Calculated properties

With DFT-r2SCAN, we obtain for 21R-SiC (space group R3m) (at 8 GPa) a volumetric change of -3.247 %. With r2SCAN+rVV10, we obtain for CS2 (space group P42/mnm) (2 GPa) a volumetric change of -16.39 %. With DFT-r2SCAN, we obtain for tetragonal SrRuO3 (space group I4/mcm) (1.5 GPa) a volumetric change of -0.790 %. Calculations on CoCuO4 (space group I41md) (4 GPa) with DFT-PBEsol yield a volumetric change of -1.878 %. With DFT-HSE06, we obtain for KCN (space group R3m) (at 10 GPa) a volumetric change of -24.98 %. With HSE06+D3, we obtain for GeCl3 (space group R-3) (2 GPa) a volumetric change of -18.13 %. Calculations on Eu3SnZnTe5 (space group R3m) (1 GPa) with DFT-PBEsol yield a volumetric change of -2.225 %. Calculations on Sc3RhCo2 (space group I4/mmm) (1.5 GPa) with DFT-r2SCAN yield a volumetric change of -1.294 %. With DFT-HSE06, we obtain for Cu2InGaS4 (space group I-42m) (1.5 GPa) a volumetric change of -2.614 %. With DFT-r2SCAN, we obtain for TiMoSi6C8 (space group R3m) (10 GPa) a volumetric change of -4.172 %. Calculations on GePBr (space group P63mc) (1 GPa) with r2SCAN+D3(BJ) yield a volumetric change of -3.224 %. With DFT-PBEsol, we obtain for Mn6CN2 (space group P-31m) (10 GPa) a volumetric change of -3.728 %. Calculations on CuIn2Bi (space group R3m) (at 1.5 GPa) with DFT-r2SCAN yield a volumetric change of -2.567 %. With HSE06+D3, we obtain for α-KrF2 (space group I4/mmm) (at 1 GPa) a volumetric change of -8.267 %. Calculations on Ti3TaTl2C2 (space group P3m1) (6 GPa) with DFT-r2SCAN yield a volumetric change of -3.711 %. Calculations on C40H60N2O6 (space group P-1) (2 GPa) with rVV10 yield a volumetric change of -9.400 %. Calculations on As10Te3 (space group R-3m) (at 6 GPa) with r2SCAN+D3(BJ) yield a volumetric change of -10.38 %. Calculations on Ba2Au6SiGe (space group P4mm) (2 GPa) with DFT-r2SCAN yield a volumetric change of -2.736 %. Calculations on InAl5SbAs5 (space group P3m1) (1 GPa) with DFT-HSE06 yield a volumetric change of -1.400 %. With DFT-PBEsol, we obtain for AgIn3Sb3 (space group I4mm) (6 GPa) a volumetric change of -8.193 %. Calculations on Sc3Ag3VTe8 (space group R-3m) (3 GPa) with DFT-PBEsol yield a volumetric change of -4.912 %. With DFT-r2SCAN, we obtain for Si4CSn3 (space group R3m) (1 GPa) a volumetric change of -1.375 %. Calculations on Na3VTe4 (space group R3m) (3 GPa) with DFT-PBEsol yield a volumetric change of -10.52 %. Calculations on MoZrTi2O8 (space group P422) (at 1.5 GPa) with DFT-r2SCAN yield a volumetric change of -0.631 %. With DFT-HSE06, we obtain for CsCdCoH6 (space group P312) (12 GPa) a volumetric change of -20.83 %. Calculations on Sc3NiZn2 (space group P-3m1) (12 GPa) with DFT-r2SCAN yield a volumetric change of -9.972 %. With DFT-PBEsol, we obtain for TeS (space group P1) (1 GPa) a volumetric change of -3.743 %. With DFT-r2SCAN, we obtain for WMnFeGa (space group P4222) (10 GPa) a volumetric change of -3.589 %. With DFT-PBEsol, we obtain for CdGeO3 (space group R-3c) (20 GPa) a volumetric change of -7.953 %. With DFT-r2SCAN, we obtain for MgTcF6 (space group R-3) (10 GPa) a volumetric change of -17.45 %. Calculations on Ba3SrFe2Se9 (space group P3m1) (at 3 GPa) with DFT-r2SCAN (remark: not the ground state) yield a volumetric change of -6.723 %. Calculations on Si7C5Ge2 (space group R3m) (4 GPa) with r2SCAN+rVV10 yield a volumetric change of -4.261 %.